LDA run on Au2AgGa (space group P-6m2) finished: DOS within ~0.2 eV of EF = 0.234 states/eV per atom, average Fermi velocity = 10.63 10⁵ m/s
PET-OMat-S (machine-learned potential) run on PbSi₄C₄Sn (space group P3m1, #156) finished: frequency of the lowest Γ-point optical mode (negative values denote imaginary frequencies) = 19.10 1/cm
MACE-MPA-0 (machine-learned potential) run on MnFe2Co4Ni5 (space group Pmm2), +0.8% biaxial strain in the (001) plane finished: ΔE vs. the undeformed cell = 0.904 meV/atom, average in-plane stress (tensile positive) = 1.574 GPa
MACE-MPA-0 (machine-learned potential) run on Sn2SiTe4Se2, sheet finished: E_form = -0.15 eV per atom
PBE+U run on CsPtCoF₅ (space group Imma, #74) finished: E_form = -2.19 eV per atom
r²SCAN+rVV10 run on AlBN₂ (space group P6̄m2, #187) finished: atomic volume = 11.1 Å3/atom
PBEsol run on RbKTa2O6 (space group Amm2) finished: ρ = 7.505 g/cm^3, average distance from each atom to its closest neighbor = 2.159 Å, lattice parameter a = 4.008 Å, unit-cell parameter b = 8.018 Å, c-axis lattice parameter = 8.020 Å, ⟨dNN⟩ (Ta site, 5-fold coordination) = 2.000 Å
RPBE run on Rb₄HCl₃ (space group Imma, #74) (remark: doubtful: it includes the strain energy of another functional's geometry) finished: ΔE vs. P4/mmm order = -0.860 meV/atom
PBE run on BaFe₉As₂P₃ (space group P6₃/mmc, #194) finished: E_form = -0.42 eV per atom
GW (G₀W₀@PBEsol) run on hexagonal InGaO3 (space group P63/mmc) finished: calculated VBM–CBM gap = 2.93 eV [experiment: InGaO3 (β-Ga2O3 type, C2/m): band gap 3.3 eV (approximate)]
MACE-MPA-0 (machine-learned potential) run on ordered W₀.₅Mo₀.₅N (space group P3̄m1, #164), under biaxial strain of -1% in the (0001) plane finished: ΔE vs. the undeformed cell = 6.223 meV/atom, average in-plane stress (tensile positive) = -10.31 GPa
r2SCAN run on TlBiOSe (space group P4/mmm, #123) (remark: doubtful) finished: DOS within ~0.2 eV of EF = 0.635 states/eV per atom, average Fermi velocity = 4.469 10⁵ m/s
PET-MAD-S 1.6 (machine-learned potential) run on Mg2HgZn3Te6 (space group P3m1) finished: frequency of the lowest Γ-point optical mode (negative values denote imaginary frequencies) = 19.14 1/cm
PBEsol run on MgNiCo4O8 (space group F-43m) finished: ρ = 5.745 g/cm^3, average distance from each atom to its closest neighbor = 1.903 Å, lattice parameter a = 8.023 Å, ⟨dNN⟩ (Co site, 6-fold coordination) = 1.900 Å
rev-vdW-DF2 run on ordered Sn₀.₅Ge₀.₅S₂ (space group P3̄m1, #164), [112̄0]–[0001] shear strain: +1.12% (remark: doubtful) finished: average electron effective mass = 0.39 m₀
PET-OMAD-S+D3(BJ) (machine-learned potential) run on InGa₃TeSe₃ (space group P3m1, #156) (remark: without LO-TO splitting) finished: ω_max(Γ) = 295 1/cm